## Be2CuInS4 (space group I-42m)
GW (G0W0@PBEsol) results
calculated smallest direct gap: 2.549 eV

## Nb2Co2GaBi (space group I-42d)
PET-OMat-S (machine-learned potential) results
shear modulus (Hill average): 68.28 GPa
Young's modulus (Hill average): 177.3 GPa
elastic constant C11: 265.3 GPa
elastic constant C12: 89.84 GPa
elastic constant C13: 86.62 GPa
elastic constant C33: 261.1 GPa

## MgCu2HfTe4 (space group I-42m)
r²SCAN+rVV10 results
electron effective mass: 0.44 electron masses

## wurtzite BP (space group P63mc), -2.4% uniaxial strain along [0001]
SOGGA11 results
static dielectric constant: 10
lab value: unstrained BP (cubic, F-43m): static permittivity = 11 (298 K)

## Ba8NiPt3 (space group R-3m)
HISS results
density of states within about 0.4 eV of the Fermi level: 0.534 states/eV per atom
energy of mixing from Ba2Pt and Ba2Ni in the R-3m structure: 1.095 meV/atom

## TiSiO4 (space group Cmmm)
DFT-PBEsol results
volume: 9 Å³ per atom

## In6N3PAs2 (space group P31m), pressurized to 2 GPa
PET-MAD-S 1.6 (machine-learned potential) results
remark: without LO-TO splitting
highest zone-center phonon: 520 cm⁻¹

## AgCuGa (space group P-6m2)
SevenNet-0 (machine-learned potential) results
formation energy: 0.0 eV per atom